First-principles data

Formula; Symmetry; Functional; Remark; Onset of direct absorption at 1 per μm [eV]; Calculated onset above band gap [eV]; Onset of direct absorption at 10 per μm [eV]; Direct absorption at 589 nm [per μm]; Efficiency of an ideal solar cell 0.5 μm thick by direct absorption [%]
CdPa2O6; Immm; r2SCAN shifted to the HSE06 gap; -; 4.58; 0.33; 4.84; 0.00; 0.0
Na3Ce2ScSe6; C2/m; r2SCAN+rVV10 shifted to the HSE06 gap; -; 3.03; 0.33; 5.01; 0.00; 3.2
MgMnI4; C2/m; r2SCAN+U+rVV10 shifted to the HSE06 gap; -; 4.13; 0.51; 4.68; 0.00; 0.0
RbKNa2Li12Si4O16; I4/m; r2SCAN shifted to the HSE06 gap; -; 7.35; 0.67; 7.88; 0.00; 0.0
BaAlF5; P212121; r2SCAN shifted to the HSE06 gap; -; 10.17; 0.16; 10.92; 0.00; 0.0
Ra2NiTe3O12; R-3m; r2SCAN+U shifted to the HSE06 gap; -; 3.64; 0.82; 4.48; 0.00; 1.4
Cs2Sr(SeO3)2; R-3m; r2SCAN shifted to the HSE06 gap; -; 5.85; 0.11; 5.89; 0.00; 0.0
KHo(CO3)2; C2/c; r2SCAN shifted to the HSE06 gap; 4f levels left out; 7.08; 0.81; 7.72; 0.00; 0.0
Cs3Bi2Cl9; P-3m1; r2SCAN shifted to the HSE06 gap with spin–orbit coupling; -; 2.89; 0.14; 3.11; 0.00; 5.6
RbGdBeSe3; Cmcm; r2SCAN+rVV10 shifted to the HSE06 gap; -; 3.08; 0.16; 3.46; 0.00; 3.5
LiAgBa2Br6; P2_1/c; r2SCAN+rVV10 shifted to the HSE06 gap; -; 5.24; 0.77; 5.62; 0.00; 0.0
Cs2SrThO4; P2/m; r2SCAN shifted to the HSE06 gap; -; 4.30; 0.60; 5.74; 0.00; 0.0
Na2GaF5; Cmcm; r2SCAN shifted to the HSE06 gap; -; 8.55; 0.47; 8.93; 0.00; 0.0
Fe2P2O7; P2_1/c; r2SCAN+U shifted to the HSE06 gap; -; 4.20; 0.19; 6.65; 0.00; 0.0
TlCu(SO4)(OH); P2_1/m; r2SCAN+rVV10 shifted to the HSE06 gap; -; 4.10; 0.21; 4.97; 0.00; 0.0
RbTlHgCl4; P2_1/m; r2SCAN+rVV10 shifted to the HSE06 gap; -; 4.23; 0.26; 4.42; 0.00; 0.0
CuMg9O10; C2/m; r2SCAN shifted to the HSE06 gap; -; 4.28; 1.12; 5.65; 0.00; 0.2
Rb2ReI2Cl4; C2/m; r2SCAN+rVV10 shifted to the HSE06 gap; -; 2.94; 0.11; 2.98; 0.00; 4.4
C12H14CuO7P2; C2/c; r2SCAN+rVV10 shifted to the HSE06 gap; -; 4.37; 0.62; 4.80; 0.00; 0.1
C18H26MgN8O10S2; P-1; r2SCAN+rVV10 shifted to the HSE06 gap; -; 4.50; 0.06; 4.52; 0.00; 0.0
Rb2Mg(SeO4)2·6H2O; P21/c; r2SCAN shifted to the HSE06 gap; -; 6.85; 0.61; 7.38; 0.00; 0.0
K2FeAlB2P4O16(OH)2; P1; r2SCAN+U shifted to the HSE06 gap; -; 4.22; 0.01; 4.44; 0.00; 0.0
C36H24N6O8S4Zn2; P-1; r2SCAN+rVV10 shifted to the HSE06 gap; -; 3.93; 0.08; 4.16; 0.00; 0.1
SrSO3; Pnma; r2SCAN shifted to the HSE06 gap; -; 6.26; 0.02; 6.41; 0.00; 0.0
Rb2HI; R-3m; r2SCAN+rVV10 shifted to the HSE06 gap; -; 4.53; 0.11; 4.70; 0.00; 0.0
CsTl2AcBr6; R3; r2SCAN+rVV10 shifted to the HSE06 gap; -; 4.87; 0.26; 4.88; 0.00; 0.0
C8H8N8O7; P-1; r2SCAN+rVV10 shifted to the HSE06 gap; -; 3.03; 0.01; 3.05; 0.00; 4.2
Cs3AsCl6; P2_1/c; r2SCAN+rVV10 shifted to the HSE06 gap; -; 4.43; 0.03; 4.51; 0.00; 0.0
C14H10Ag2N2O9; C2/c; r2SCAN+rVV10 shifted to the HSE06 gap; -; 3.60; 0.26; 4.07; 0.00; 0.9
Gd2YTaO7; Cmcm; r2SCAN shifted to the HSE06 gap; -; 5.39; 0.34; 5.90; 0.00; 0.0
KNaPa2O6; R3; r2SCAN shifted to the HSE06 gap with spin–orbit coupling; -; 5.05; 0.65; 5.63; 0.00; 0.0
Na2PbVBr6; R3; r2SCAN+U+rVV10 shifted to the HSE06 gap; -; 3.61; 0.22; 4.38; 0.00; 0.8